{"compound": "In₃Se₄", "space_group": "C2/m, no. 12", "method": "r2SCAN+rVV10", "bulk modulus K [GPa]": 48}
{"compound": "MgZnO2", "space_group": "Pna21", "method": "r2SCAN meta-GGA", "effective mass of holes in the c direction [m₀]": 3.4, "hole mass along the a-axis [m₀]": 3.8, "hole effective mass along b [m₀]": 4.5}
{"compound": "γ-(NH₄)₂SiF₆", "method": "r2SCAN+rVV10", "distance between the nearest nitrogen and hydrogen atoms [Å]": 1.02, "distance between the nearest silicon and fluorine atoms [Å]": 1.70}
{"compound": "Na₂ThNpN₄", "space_group": "P2/m, no. 10", "method": "r2SCAN meta-GGA", "electron DOS effective mass [m₀]": 2.0, "electron effective density of states (Nc) at 300 K [cm^-3]": 7.1e+19, "energy separation to the next conduction band of the same spin [eV]": 0.09, "hole mass [m₀]": 1.6, "hole density-of-states effective mass [m₀]": 2.3, "effective DOS N_v (T = 300 K) [cm^-3]": 8.5e+19}
{"compound": "Mg₃Ir₄Si", "space_group": "I4/mmm, no. 139", "method": "r2SCAN meta-GGA", "distance between the nearest iridium and silicon atoms [Å]": 2.58, "distance between the nearest magnesium and iridium atoms [Å]": 2.58}
{"compound": "Y₂Ir₅InB₂", "space_group": "P4/mbm, no. 127", "method": "r2SCAN meta-GGA", "volume-specific absorption cross-section σ_abs/V of a small sphere in H₂O (400–700 nm) [μm²/μm³]": 13, "volume-specific absorption cross-section σ_abs/V of a small sphere in H₂O (700–1350 nm) [μm²/μm³]": 4.4}
{"compound": "Pt₃In₈Ga", "space_group": "Pm-3m, no. 221", "method": "r2SCAN meta-GGA", "volume-specific absorption cross-section σ_abs/V of a small sphere in H₂O (400–700 nm) [μm²/μm³]": 14, "volume-specific absorption cross-section σ_abs/V of a small sphere in H₂O (700–1350 nm) [μm²/μm³]": 4.5}
{"compound": "NaLi2PS4", "space_group": "I-42m", "method": "r2SCAN meta-GGA", "average electron effective mass [m₀]": 0.64}